DFT results

calcium cyanamide (01-12) surface (R-3m) / DFT-r2SCAN / specific surface energy: 0.49 J m⁻²
InAl2Sb3 (13-3) surface (Cc) / r2SCAN+rVV10 / specific surface energy: 0.69 J m⁻²
Ho3AlC3 (101) surface (Pmma) / DFT-r2SCAN / specific surface energy: 1.37 J m⁻²
PdAg4Au4 (411) surface (I4/mmm) / DFT-r2SCAN / specific surface energy: 1.09 J m⁻²
Hf4NiGa (P4/mcc), (310) surface / DFT-r2SCAN / specific surface energy: 2.04 J m⁻²
LaZrTa3O11 (112) surface (C2) / DFT-r2SCAN / specific surface energy: 1.32 J m⁻²
Fe3Rh (0001) surface (P-6m2) / DFT-r2SCAN / specific surface energy: 2.08 J m⁻²
potassium zirconate (011) surface (Pnma) / DFT-r2SCAN / specific surface energy: 0.42 J m⁻²
V2CAs (P63/mmc), (10-12) surface / DFT-r2SCAN / specific surface energy: 1.81 J m⁻²
PtIn (010) surface (C2/m) / DFT-r2SCAN / specific surface energy: 1.09 J m⁻²
HfTiN2 (R-3m), (10-14) surface / DFT-r2SCAN / specific surface energy: 1.56 J m⁻²
Y2TeS (10-14) surface (R3m) / DFT-r2SCAN / specific surface energy: 0.87 J m⁻²
AlSiCN (120) surface (Pca21) / DFT-r2SCAN / specific surface energy: 2.39 J m⁻²
PbTi3O7 (101) surface (P21/m) / r2SCAN+rVV10 / specific surface energy: 0.92 J m⁻²
Ba2OBr2 (010) surface (Ibam) / DFT-r2SCAN / specific surface energy: 0.23 J m⁻²
V3B2 (201) surface (P4/mbm) / DFT-r2SCAN / specific surface energy: 3.49 J m⁻²
BaZn(CO3)2 (10-14) surface (R-3) / r2SCAN+rVV10 / specific surface energy: 0.47 J m⁻²
WRu2Zn (111) surface (Fm-3m) / DFT-r2SCAN / specific surface energy: 3.15 J m⁻²
BaCaMgP2 (010) surface (Cmc21) / r2SCAN+rVV10 / specific surface energy: 0.88 J m⁻²
V2SiO5 (102) surface (I41/amd) / DFT-r2SCAN (remark: may be polar) / specific surface energy: 1.66 J m⁻²
Ti5As3 (10-12) surface (P63/mcm) / DFT-r2SCAN / specific surface energy: 1.33 J m⁻²
ScAu2In (331) surface (Fm-3m) / DFT-r2SCAN / specific surface energy: 1.09 J m⁻²
CrB-type NbB (Cmcm), (131) surface / DFT-r2SCAN / specific surface energy: 3.34 J m⁻²
ScSbTe3 (001) surface (Pnma) / r2SCAN+rVV10 / specific surface energy: 0.18 J m⁻²
TiTaSi (311) surface (Fmmm) / DFT-r2SCAN / specific surface energy: 2.53 J m⁻²
SrRuO4 (I41/a), (112) surface / DFT-r2SCAN / specific surface energy: 0.55 J m⁻²
ZrCrMn (021) surface (Pm) / DFT-r2SCAN / specific surface energy: 2.07 J m⁻²
Ba4GdCu3O9 (310) surface (Pm-3n) / DFT-r2SCAN / specific surface energy: 1.11 J m⁻²
ε-dititanium nitride (210) surface / DFT-r2SCAN / specific surface energy: 2.41 J m⁻²
MgAu2SnS4 (P-42m), (001) surface / DFT-r2SCAN (remark: perhaps lowered by a distortion) / specific surface energy: 0.16 J m⁻²
Li4PdAl3 (100) surface (P-4m2) / DFT-r2SCAN / specific surface energy: 1.02 J m⁻²
Ta2Ni3Ga (P63/mmc), (10-11) surface / DFT-r2SCAN / specific surface energy: 2.59 J m⁻²